Calculated properties

* isolated neutral Cr–Re atom pair, lowest state found, E(AB) − E(A) − E(B): scalar-relativistic MP2 (remark: not checked against measurements; lacks spin-orbit coupling, which matters here) V(r = 1.1 Å) 67.23 eV, V(r = 1.8 Å) 0.918 eV, V(r = 2 Å) 0.018 eV
* isolated neutral As–Re atom pair, lowest state found, E(AB) − E(A) − E(B): scalar-relativistic MP2 (remark: not checked against measurements; lacks spin-orbit coupling, which matters here) V(r = 1.6 Å) 9.812 eV, V(r = 1.8 Å) 1.104 eV, V(r = 2 Å) -1.555 eV, V(r = 2.2 Å) -2.218 eV
* isolated neutral Ne–As atom pair, lowest state found, E(AB) − E(A) − E(B): scalar-relativistic CCSD(T) (remark: not checked against measurements) V(r = 2.8 Å) 0.154 eV, V(r = 3 Å) 0.079 eV, V(r = 3.25 Å) 0.035 eV
* isolated neutral Ca–Rh atom pair, lowest state found, E(AB) − E(A) − E(B): scalar-relativistic MP2 (remark: not checked against measurements) V(r = 0.7 Å) 529.5 eV, V(r = 0.8 Å) 304.7 eV, V(r = 0.9 Å) 178.9 eV, V(r = 1 Å) 107.8 eV, V(r = 1.1 Å) 65.56 eV, V(r = 1.2 Å) 39.26 eV
* isolated neutral Ar–Cs atom pair, lowest state found, E(AB) − E(A) − E(B): scalar-relativistic LDA (remark: not checked against measurements) V(r = 2 Å) 7.053 eV, V(r = 2.2 Å) 3.591 eV, V(r = 2.4 Å) 1.751 eV, V(r = 2.6 Å) 0.805 eV, V(r = 2.8 Å) 0.339 eV, V(r = 3 Å) 0.120 eV
* isolated neutral Al–Ar atom pair, lowest state found, E(AB) − E(A) − E(B): scalar-relativistic r2SCAN (remark: not checked against measurements) V(r = 0.4 Å) 1133.3 eV, V(r = 0.45 Å) 826.5 eV, V(r = 0.5 Å) 611.1 eV, V(r = 0.6 Å) 356.1 eV, V(r = 0.7 Å) 224.7 eV, V(r = 0.8 Å) 151.5 eV
* isolated neutral Ti–Xe atom pair, lowest state found, E(AB) − E(A) − E(B): scalar-relativistic PBE0 (remark: not checked against measurements) V(r = 0.6 Å) 1085.2 eV, V(r = 0.7 Å) 644.2 eV, V(r = 0.8 Å) 411.3 eV, V(r = 0.9 Å) 275.1 eV, V(r = 1 Å) 186.9 eV, V(r = 1.1 Å) 126.2 eV
* isolated neutral Sb–La atom pair, lowest state found, E(AB) − E(A) − E(B): scalar-relativistic CCSD(T) (remark: not checked against measurements; less sure, as one determinant describes the pair poorly) V(r = 0.9 Å) 500.3 eV
* isolated neutral Sc–Os atom pair, lowest state found, E(AB) − E(A) − E(B): scalar-relativistic ωB97M-V (remark: not checked against measurements; lacks spin-orbit coupling, which matters here) V(r = 1.6 Å) 1.844 eV, V(r = 1.8 Å) -1.440 eV, V(r = 2 Å) -2.532 eV
* isolated neutral B–Ir atom pair, lowest state found, E(AB) − E(A) − E(B): scalar-relativistic r2SCAN (remark: not checked against measurements) V(r = 0.2 Å) 6119.8 eV, V(r = 0.25 Å) 3744.1 eV, V(r = 0.3 Å) 2451.1 eV, V(r = 0.35 Å) 1661.4 eV, V(r = 0.4 Å) 1153.5 eV, V(r = 0.45 Å) 820.9 eV
* isolated neutral Rh–Te atom pair, lowest state found, E(AB) − E(A) − E(B): scalar-relativistic PBE0 (remark: not checked against measurements) V(r = 0.8 Å) 649.1 eV, V(r = 0.9 Å) 407.9 eV, V(r = 1 Å) 262.7 eV, V(r = 1.1 Å) 170.7 eV, V(r = 1.2 Å) 109.6 eV, V(r = 1.3 Å) 69.51 eV
* isolated neutral Ru–Te atom pair, lowest state found, E(AB) − E(A) − E(B): scalar-relativistic PBE0 (remark: not checked against measurements) V(r = 1.4 Å) 45.96 eV, V(r = 1.5 Å) 28.53 eV, V(r = 1.6 Å) 17.20 eV, V(r = 1.8 Å) 5.066 eV, V(r = 2 Å) -0.396 eV, V(r = 2.2 Å) -2.476 eV
* isolated neutral Ge–Tc atom pair, lowest state found, E(AB) − E(A) − E(B): scalar-relativistic r2SCAN (remark: not checked against measurements) V(r = 0.3 Å) 8673.0 eV, V(r = 0.35 Å) 5818.5 eV, V(r = 0.4 Å) 4030.2 eV, V(r = 0.45 Å) 2904.7 eV, V(r = 0.5 Å) 2123.5 eV, V(r = 0.6 Å) 1112.5 eV
* isolated neutral Na–Cd atom pair, lowest state found, E(AB) − E(A) − E(B): scalar-relativistic CCSD(T) (remark: not checked against measurements) V(r = 3 Å) 0.008 eV
* an isolated pair of neutral Mg and Os atoms, lowest electronic state found, relative to the separate atoms: scalar-relativistic LDA (remark: not checked against measurements; lacks spin-orbit coupling, which matters here) V(r = 0.9 Å) 164.5 eV, V(r = 1 Å) 103.6 eV, V(r = 1.1 Å) 65.24 eV, V(r = 1.2 Å) 41.38 eV, V(r = 1.3 Å) 26.69 eV, V(r = 1.4 Å) 17.65 eV
* isolated neutral Ni–Rh atom pair, lowest state found, E(AB) − E(A) − E(B): scalar-relativistic CCSD(T) (remark: not checked against measurements; less sure, as one determinant describes the pair poorly) V(r = 1.8 Å) -0.594 eV